First-principles data

Q: What does B2GP-PLYP-D3(BJ)//ωB97X-D3(BJ) give for the gas-phase dissociation NbF4(NHtBu) → NbF3(NHtBu) + F (remark: not checked against measurements)?
A: The bond dissociation energy at 0 K is 5.28 eV.

Q: What does harmonic transition-state theory on r²SCAN+rVV10//rev-vdW-DF2 give for the reaction Hf(MeCp)(NH3)* → Hf(NH3)* + (MeCp)* on Hf/N-terminated HfN(100) (remark: the same calculation in rev-vdW-DF2 missed its lab check on barriers; the saddle has no imaginary mode on a rigid slab; DFT didn't follow the whole path)?
A: The log10 of the forward rate constant in s⁻¹ (200 °C) is 1.6, the log10 of the forward rate constant in s⁻¹ (300 °C) is 3.6, the log10 of the forward rate constant in s⁻¹ (400 °C) is 5.0 and the log10 of the backward rate constant in s⁻¹ (300 °C, per site at unit coverages) is 8.1.

Task: estimate the r²SCAN+rVV10 result for the band of the bend of IrH bonded to 9 Ir (mixed with the rock of GeH3 bonded to Ir; the higher in wavenumber of 2 such; one mode per cell) at the reacting site after the step GeH4 → GeH3* + H* on pristine Ir(111) slab (cell covering 1.0 square nanometres) (remark: not checked against measurements; the product may have lower forms).
Answer: infrared intensity (per cell, field normal to the surface) 0.4 km/mol

Q: What does r2SCAN give for a complex of a native oxygen interstitial and a hydrogen interstitial in cubic Y2O3 (Ia-3) (charge -1, C1 symmetry, local vibrational mode: the 4th highest of 5) (remark: its lab check passed, but had no case like this; may lie within the host's longitudinal optical band)?
A: The isotope shift of the harmonic wavenumber (¹⁸O in place of ¹⁶O at the defect's O) is -3.4 cm-1 and the isotope shift of the harmonic wavenumber (¹⁸O in place of ¹⁶O at an O 2.44 Å from the defect's O) is -12.2 cm-1.

Task: estimate the r2SCAN result for a complex of hafnium-site titanium and oxygen-site nitrogen in ordered Hf0.5Zr0.5O2 (Pc) (polar orthorhombic phase, Hf and Zr in alternate (001) planes, charge +3, at a 3-fold site of O, C1 symmetry, atom: the defect's N, with 2 O, 1 Ti and 1 Hf as neighbours).
Answer: single-atom (Einstein) wavenumber (stiffest axis, with all other atoms held) 779 cm-1, single-atom (Einstein) wavenumber (middle axis, with all other atoms held) 593 cm-1 and single-atom (Einstein) wavenumber (softest axis, with all other atoms held) 573 cm-1

Task: estimate the r²SCAN on r²SCAN+rVV10 geometries result for a Pt atom (bonded to 8 C) of intact adsorbed Pt(MeCp)Me3 on clean m-HfO2(-111) (adsorbed at an areal density of 0.76/nm²).
Answer: Bader charge of Pt (ground state) 0.50 e, Bader charge of Pt (with the core hole, counting its charge) 0.46 e and adsorbate's gain of Bader electrons with the core hole (which overstates the charge transfer) 0.12

Task: estimate the r2SCAN result for Al on Si's site next to interstitial Fe in diamond cubic Si (Fd-3m) (charge +1, Cs symmetry, atom: the defect's Al, with 4 Si and 1 Fe as neighbours).
Answer: single-atom (Einstein) wavenumber (stiffest axis, with all other atoms held) 413 cm-1, single-atom (Einstein) wavenumber (middle axis, with all other atoms held) 288 cm-1, single-atom (Einstein) wavenumber (softest axis, with all other atoms held) 266 cm-1 and single-atom (Einstein) wavenumber (stiffest axis, with all other atoms held, 64-site cell, one k-point) 416 cm-1

Task: estimate the DD-PBE0 on HSE06 geometries result for a complex of indium-site zinc and indium-site aluminum in bixbyite In2O3 (Ia-3) (charge 0, spin 1/2, on the In site with 6 O at a mean 2.18 Å and the In site with 6 O at a mean 2.19 Å, about C1 symmetry, nucleus: In with 6 O at 2.11 to 2.28 Å, 4.69 Å from the atom with the most spin) (remark: a lower, rearranged state exists).
Answer: quadrupole coupling eQVzz/h of ¹¹⁵In -161 MHz and net spin on the atom (in its Voronoi cell) 0.001 electrons

Task: estimate the r²SCAN with HSE06 band edges result for a platinum interstitial in CuAu-ordered Ga0.5Al0.5As (P-4m2) (alloy with an ordered atomic arrangement) (remark: a lower state may be missing; a further charge may be stable).
Answer: highest stable charge 1 e and lowest stable charge 0.00 e

Task: estimate the rev-vdW-DF2 result for the reaction Cu(hfac)(vtms)* + H* → Cu(vtms)* + Hhfac* on Cu(111) (Hhfac: hexafluoroacetylacetone (enol), hfac: hexafluoroacetylacetonate, vtms: vinyltrimethylsilane, SiC5H12) (remark: this method puts whole depositions too far uphill).
Answer: reaction energy (each species adsorbed separately) 0.40 eV

Task: estimate the LDA result for planar-constrained hexagonal h-AlN with 8.33% of the cations replaced by Li and 8.33% by V (relaxed lattice parameters and positions (zero stress), one Al40Li4V4N48 SQS, no configurational averaging) (remark: not checked against measurements).
Answer: lattice constant a 3.281 Å and lattice constant c 4.126 Å

Task: estimate the r²SCAN with HSE06 band edges result for Ba on Nb's site in B-Nb2O5 (C2/c) (in the growth that favours it most, with chemical potentials relative to the elements of -6.75 eV for Ba and -7.36 eV for Nb) (remark: not converged with the cell's size; not checked against measurements).
Answer: formation energy with Fermi level at valence band top (charge -3) 11.86 eV and formation energy with Fermi level in mid gap 5.65 eV

Task: estimate the RPBE//rev-vdW-DF2 result for decomposition of SiH3CH3* to CH3* + SiH3* on t-MoSi2(112) with Si termination and a precoverage of 16.9 F/nm² (1.24 nm² of surface per periodic cell) (remark: the surface itself rearranges; the layer rearranges into a higher form than its reference, and a lower one may exist; the layer has a lower arrangement that the search missed; may include a further rebuilding of the surface).
Answer: reverse activation barrier from the separately adsorbed products 2.44 eV

Task: estimate the r2SCAN result for a silicon vacancy close to the interface between an Al2O3 overlayer and 4H-SiC(0001) (0.8 Å into the 4H-SiC from interface 1, the Si face, (0001), of 4H-SiC against Al2O3, at a site bonded to 3 C + 1 O, Fermi level at the VBM of 4H-SiC, against Si) (remark: one site in one model; the defect moves or rebonds away from this site; a broken-symmetry spin state; not checked against measurements).
Answer: formation energy (charge 0) 8.10 eV

Task: estimate the CCSD(T)//ωB97X-D3(BJ) result for the gas-phase dissociative electron attachment e⁻ + GeMe3(NCO) → GeMe2(NCO)⁻ + CH3 (remark: not checked against measurements).
Answer: thermochemical threshold energy at 0 K 1.33 eV

Task: estimate the r²SCAN-D4/SMD//B3LYP-D4 result for bond-breaking attack by aqueous H2O2, whose O–O bond stays intact, on the Ti–O bond of the Ti-silicate model cluster TiF3–OSi(OH)3 (explicit solvation by 3 extra H2O, etchant conc. 1 M, alternate mechanism to the lowest found, via initial addition of the new ligand to the metal) (remark: this method missed its lab check; the metal has fewer neighbors than in many solids, so may react far more easily than its film; the metal may hold too few waters; ωB97M-V's barriers on metals are below measured ones; forms with a further bridge, which can be much lower, were left out).
Answer: Gibbs energy barrier at 25 °C (largest rise from the reactants or any minimum reached first) 28.1 kJ/mol